DFT results

At the HSE06 level, ordered Hg0.5Cd0.5As2 (space group F222) shows a theoretical E_gap of 0.2 eV.
At the r2SCANh level, Ba3NNb5O14 (space group Cm) shows a theoretical E_gap of 1.6 eV.
At the r²SCAN level, B4Re2Sc (space group Immm) shows a theoretical E_gap of 0.0 eV.
According to HSE06, BiO3Sc (space group R3c) has a theoretical E_gap of 4.3 eV.
At the HSE06+D3 level, BiCuTe2 (space group Pnma) shows a theoretical E_gap of 0.8 eV.
According to HSE06, (PH4)Cl·3HF (space group P1) has a theoretical E_gap of 6.9 eV.
At the r2SCAN+rVV10 level, Sb2TeS2 (space group Pnma) shows a theoretical E_gap of 1.4 eV.
At the HSE06+D3 level, In2GaAsS3 (space group P3m1) shows a theoretical E_gap of 1.6 eV.
At the HSE06 level, NaCaTi2W2Co4GeAs5 (space group Pm) shows a theoretical E_gap of 0.9 eV.
At the DD-r2SCANH with spin-orbit coupling level, GaAsHI (space group P3m1) shows a theoretical E_gap of 1.1 eV.
According to r²SCAN, CoGa2S4 (space group I-4) has a theoretical E_gap of 1.6 eV.
At the DD-r2SCANH with spin-orbit coupling level, ZnBe4Se5 (space group I-4m2) shows a theoretical E_gap of 3.8 eV.
According to HSE06, Bi4Na9Tl3 (space group Pm-3m) (remark: without spin-orbit coupling) has a theoretical E_gap of 0.3 eV.
At the r²SCAN level, perovskite CaCoH3 shows a theoretical E_gap of 2.0 eV.
According to HSE06, In2P2Sr (space group P6_3/mmc) has a theoretical E_gap of 0.9 eV.
At the HSE06 level, AsMoSe2 (space group P3) shows a theoretical E_gap of 1.0 eV.